Computed values

Within PBE0-D3(BJ)//ωB97X-D3(BJ), the gas-phase ion-pair formation e⁻ + Si(CH2Ph)(OMe)3 → Si(CH2Ph)(OMe)2⁺ + OCH3⁻ + e⁻ (remark: not checked against measurements) is found to have an Eth (thermochemical, 0 K) of 9.43 eV. 3-hexyne adsorbed on TiN(111), with a full layer of O in the places of the next N (coverage 0.68 per nm², intact) was studied in r²SCAN+rVV10 (remark: not checked against measurements; an idealized termination; a bond of the surface opens), where its adsorbate binding energy Eb (more negative = stronger binding) equals -0.77 eV. an La_Zr–V_O pair at the 180° domain wall lying in the (010) plane of the polar o-phase (Pca2₁) of ZrO2 (with the tetragonal pattern reversed and the polar layers in register, which is locally Pbca, charge +1, defect at (0, 0, 0) and (0.25, -0.25, 0.25) of the non-polar parent's cell, 3-fold O site, one defect per 54 Å² of wall, wall moving with oxygen crossing the cation plane) was studied in r²SCAN+rVV10 (remark: not checked against measurements), where its Eb of the pristine domain wall (same wall area) equals 0.656 eV. the carbon–silicon neutral-atom pair in isolation (lowest electronic state found, head-on collision, by centre-of-mass energy) was studied in scalar-relativistic Hartree-Fock (remark: not checked against measurements), where its minimum interatomic separation R_min in a collision at 1000 eV equals 0.2893 Å and its minimum interatomic separation R_min in a collision at 3000 eV equals 0.1605 Å. Within PBEsol ΔSCF on r²SCAN geometries, a V_C-O_C pair in 4H-SiC (space group P6_3mc, hexagonal) (4H polytype, charge +2, on the C site with 4 Si at 1.89 Å and the C site with 4 Si at 1.88 to 1.90 Å, atom: Si with 2 C at 1.93 Å and 1 Si at 2.36 Å, 1.4 Å from the defect) (remark: such values missed their lab check; the frozen core may make Si's shifts 10 to 20% too large) is found to have a Si 2p XPS chemical shift vs. the equivalent site in the defect-free crystal of 0.40 eV and a Si 2p binding energy minus its site-averaged value in the defect-free lattice of 0.42 eV. Within r²SCAN+rVV10, the etch step CH3Cl(g) → CH3 (on 1 O) + Cl (on 1 Hf) (CH3Cl breaking its C-Cl bond) on clean a-HfO2 (1.19 nm² cell) (remark: not checked against measurements; one patch of a glass that a learned potential made) is found to have an Ea from the adsorbed state of 1.30 eV, an energy of the transition state relative to the isolated reactants of 0.22 eV and a reverse activation barrier, Ea,rev of 2.04 eV. the reaction RuO(OH)* → RuO* + OH* on Al-terminated RuAl(100) was studied in rev-vdW-DF2, where its Ru-O bond length in the transition state (breaking bond) equals 2.45 Å, its imaginary frequency of the transition state (magnitude, rigid slab) equals 122 cm-1, its q_ads(TS), net Bader charge equals -3.14 e and its E_ZPE(TS) − E_ZPE(IS) equals -0.03 eV. Within r²SCAN-D4//ωB97X-D3(BJ), the gas-phase ion-pair formation e⁻ + SeI3 → SeI2⁺ + I⁻ + e⁻ (remark: not checked against measurements) is found to have an Eth (thermochemical, 0 K) of 5.97 eV. Within RPBE//rev-vdW-DF2, the reaction Ir(C2H4)* → Ir* + C2H4* on Ir(111) precovered with 9.7 Zn per nm² (1.03 nm² cell) (remark: the surface itself rearranges; the clean surface was searched harder than the layer; only an estimate, as no saddle converged) is found to have a ΔΔE_TS (covered − clean, each vs. gas phase) of -0.47 eV. A C atom (in C3H7Cl2HfO; bonded to H, O and 2 C) of the adsorbed product of the step O-HfCl3* + iPrOH → O-HfCl2(OiPr)* + HCl (earlier: HfCl4 binds at O-H and loses Cl as HCl) on hydroxylated α-cristobalite SiO2(101) (single silanols, 4.9 OH/nm²) (coverage 0.61 per nm²) was studied in r²SCAN+rVV10 (remark: the product may have lower forms), where its r(C-H) equals 1.10 Å, its r(C-O) equals 1.42 Å, its d(C–C) equals 1.52 Å and its height relative to the topmost heavy atom of the surface before adsorption equals 2.8 Å. Within DD-RSH-CAM, As_B in h-BN (remark: a charge may not be stable) is found to have an emission bandwidth at 300 K for electron capture by a center of charge +1 of 0.72 eV. In_As in CuAu-I ordered InGaAs2 (space group P-4m2, tetragonal) (net spin 1 μB at charge +1 and 0 μB at charge 0) was studied in HISS + one-dimensional multiphonon theory with HSE06 coupling (remark: from an extrapolated curve; such values missed their lab check badly, and real capture can be far faster), where its σp(T = 300 K) for direct multiphonon capture of a hole at a defect of charge 0 equals 3.1e-14 cm². the reaction Al(dmap)I2* → AlI2* + dmap* on Al/Ni-terminated NiAl(110) (dmap: 1-dimethylamino-2-propoxide) was studied in harmonic transition-state theory on optB88-vdW//rev-vdW-DF2 (remark: the same calculation in rev-vdW-DF2 missed its lab check on barriers; the barrier may be far too high, as the path may not begin at the reactant's lowest pose; DFT didn't follow the whole path), where its lg(k_rev/s⁻¹) at 300 °C, site-normalised, unit coverages equals 8.4 and its log10 of the fraction of gas-phase collisions with the surface that lead to reaction at 300 °C equals 0.0. a free-standing (100) film of 10 cation layers cut from rutile (P42/mnm) GeO2 (bare) was studied in r²SCAN+rVV10 (remark: the same calculation in HSE06 missed its lab check; the k-mesh can miss a band edge), where its IP (bulk VBM, average of both sides) equals 8.64 eV. Within DD-PBE0, H interstitial in amorphous In-Ga-Zn-O (In:Ga:Zn = 3:2:1) (174-atom sample no. 7, Fermi level at the conduction band minimum, against ½H2) (remark: a learned potential made the glass; the activation energy is too high, to judge by measurements) is found to have a formation plus migration energy for long-range diffusion, from the lowest-energy site, charge state +1 of 0.53 eV. Within ωB97M-V/SMD//B3LYP-D4, the aqueous cleavage of the Ge-H bond of GeH3-H by F⁻ (3 further explicit waters, etchant at 1 mol/L, direct path with no adduct) (remark: this method missed its lab check; ωB97M-V's barriers for Ge and SiGe are far above those from measured etch rates) is found to have a largest free energy barrier at 25 °C measured from the reactants or any preceding minimum of 170.6 kJ/mol, a log₁₀(k_TST/s⁻¹) per bond (25 °C, [etchant] = 1 M) of -17.1 and a log10 of the bimolecular Eyring rate constant per bond (L mol⁻¹ s⁻¹, 25 °C, dilute limit) of -17.1. Within r²SCAN-D4//ωB97X-D3(BJ), the vapor-phase elimination of atomic Cl from MoCl3 to give MoCl2 (remark: not checked against measurements) is found to have a bond dissociation energy at 0 K of 4.05 eV. H_i close to the Si(001)–Si3N4 boundary (7.2 Å into the Si from interface 1, bonded to 2 Si at charge +1, bonded to 1 Si at charge -1, Fermi level at the VBM of Si, against H2 molecules) was studied in HSE06 (remark: one site in one model; not checked against measurements), where its formation energy (q = +1) equals 0.77 eV, its formation energy (q = 0) equals 1.71 eV and its formation energy (q = -1) equals 2.38 eV. Within r²SCAN ΔSCF, N on O's site next to a vacancy of O in InGaZnO4 (space group P2/m) (Ga and Zn ordered in rows, charge -1, on the O site with 2 Ga at 1.88 to 2.15 Å and 2 Zn at 1.97 Å and the O site with 2 Ga at 1.90 Å and 2 Zn at 1.99 to 2.34 Å, atom: Ga with 1 N at 1.86 Å and 3 O at 1.86 to 1.89 Å, 1.9 Å from the defect) (remark: such values missed their lab check, which had only other elements) is found to have a ΔEB(Ga 2p) relative to the perfect crystal of -0.79 eV, an initial-state contribution to the Ga 2p core-level shift relative to the perfect crystal of -0.57 eV and a screening contribution to the Ga 2p binding-energy shift with respect to the pristine crystal of -0.22 eV. the reaction SiH3F* → SiH3* + F* on Ni/Si-terminated NiSi(111) was studied in optB88-vdW//rev-vdW-DF2 (remark: not checked against measurements), where its reaction energy with each species adsorbed separately equals -1.22 eV. Within r²SCAN, the Zr adatom on ZrSi(001) (CrB-type, Si/Zr-terminated) (ideal cut) (remark: not checked against measurements; its lowest form is Zr on Si's site plus Si adatom; uses lower magnetic states in which it wasn't relaxed; this ideal face wouldn't be stable in equilibrium) is found to have an E_f^eff at 300 °C (relative to stoichiometric bulk) of 1.65 eV. Within scalar-relativistic PBE0, the beryllium–vanadium neutral-atom pair in isolation (lowest electronic state found, relative to the separate atoms) (remark: not checked against measurements) is found to have an interatomic potential energy U(r) at r = 1.3 Å of 6.179 eV, an interatomic potential energy U(r) at r = 1.4 Å of 4.265 eV, an interatomic potential energy U(r) at r = 1.5 Å of 2.887 eV, an interatomic potential energy U(r) at r = 1.6 Å of 1.755 eV, an interatomic potential energy U(r) at r = 1.8 Å of 0.409 eV and an interatomic potential energy U(r) at r = 2 Å of -0.502 eV. the gas-phase dissociative electron attachment e⁻ + GeH2(vinyl) → GeH2⁻ + C2H3 was studied in PBE0-D3(BJ)//ωB97X-D3(BJ) (remark: not checked against measurements), where its Eth (thermochemical, 0 K) equals 1.47 eV. Within r²SCAN+rVV10//rev-vdW-DF2, the reaction Co(iPr-amd)2* → Co(iPr-amd)* + iPr-amd* on Co(0001) (iPr-amd: N,N'-diisopropylacetamidinate) (remark: this method puts whole depositions too far uphill; may be bound too weakly, as this method favours another spin) is found to have a reaction energy with each species adsorbed separately of -0.61 eV. Within PBE0-D4//rev-vdW-DF2, the sublimation 1/4 Cu4(C3H5O2)4(s) → CuC3H5O2(g) (C3H5O2 has SMILES CCC(=O)[O-]) (molecular crystal, space group P-1, 2 formula units per primitive cell, an ordered model of a disordered crystal) (remark: the same calculation in rev-vdW-DF2 missed its lab check on differences between like compounds; the crystal's bond lengths may be wrong, to judge by measurements) is found to have a static sublimation energy without vibrational contributions of 263.9 kJ/mol and a ΔH_sub(298 K) estimated as ΔE_static − 2RT of 258.9 kJ/mol. Within r²SCAN-D4//ωB97X-D3(BJ), the gas-phase dissociative electron attachment e⁻ + BHEt2 → BEt2⁻ + H (remark: not checked against measurements) is found to have an Eth (thermochemical, 0 K) of 4.11 eV. The etch step (*N)2SiF2 + H2O(g) → (*N)SiF2(OH) + *NH (H2O breaking the Si-N back bond; once the site has reacted with 1 HF; the site also has a dative bond to *NH) on amorphous Si3N4 substrate covered with NH2 at 4.3 per nm² and NH at 4.3 per nm² (at the Si that starts bonded to F at 1.64, F at 1.68, N at 1.86, N at 1.96 and N at 1.97 Å, whose 1.96 Å bond breaks, 1.16 nm² cell) was studied in r²SCAN+rVV10 (remark: one patch of a glass that a learned potential made; one site of one small amorphous model; the saddle covers only a later part of the step; the surface is metastable, as it has a lower form), where its dipole change Δμ per cell along the outward surface normal (TS minus starting surface) equals 0.16 e Å, its Hirshfeld atomic charge q(N) of the reacting atom at the TS equals -0.37 e, its Hirshfeld atomic charge q(Si) of the reacting atom at the TS equals 0.57 e, its Hirshfeld atomic charge q(O) of the reacting atom at the TS equals -0.22 e and its Hirshfeld atomic charge q(H) of the reacting atom at the TS equals 0.09 e. Within r²SCAN-D4//ωB97X-D3(BJ), the vapor-phase elimination of atomic F from ReOF3 to give ReOF2 (remark: not checked against measurements) is found to have a bond dissociation energy at 0 K of 4.35 eV. Within ωB97M-V//ωB97X-D3(BJ), gas-phase fragmentation of the MnI(CO)5⁻ anion to MnI(CO)4⁻ and neutral CO (remark: not checked against measurements) is found to have a D(0 K) of 0.33 eV. Within transition-state theory with Eckart tunneling on ωB97M-V//ωB97X-D3(BJ), the gas-phase reaction CoCp(CO)2 + SiCl(OSiH3)3 → CoCl(CO)2 + Si(OSiH3)3(cyclo[CHCHCHCHCH]) (second reactant: a molecular model of a chloride; surface modeled: silica) (remark: not checked against measurements; needs a change of spin, so may be far slower) is found to have a triplet-channel log₁₀[k∞(100 °C)/(cm³ molecule⁻¹ s⁻¹)] of -34.6, a triplet-channel log₁₀[k∞(200 °C)/(cm³ molecule⁻¹ s⁻¹)] of -30.7, a triplet-channel log₁₀[k∞(300 °C)/(cm³ molecule⁻¹ s⁻¹)] of -28.2 and a triplet-channel log₁₀[k∞(400 °C)/(cm³ molecule⁻¹ s⁻¹)] of -26.3. Within r²SCAN, the bcc Ta(110) / C54 TiSi2(001) junction (listed from the bottom up, matched at 10:4 surface cells, strained by up to 0.9%, each crystal's close-packed rows turned from the last one's by 4°, with a the shortest axis and c the longest) (remark: this method missed its lab check; an idealized interface; it has moments that may be an artifact) is found to have a Wad of the Ta/TiSi2 interface with Ta below of 4.23 J/m2. Mo((CH3)3CN)2(N(CH3)2)2 adsorbed on Mo(110) precovered with 11.4 Si per nm² (1.75 nm² cell) was studied in r²SCAN+rVV10//rev-vdW-DF2 (remark: the same calculation in rev-vdW-DF2 missed its lab check on clean surfaces; the surface itself rearranges), where its adsorption energy ΔE_ads (exothermic negative) equals -3.26 eV and its shift in adsorption energy vs. the clean surface (positive if weaker) equals 2.01 eV.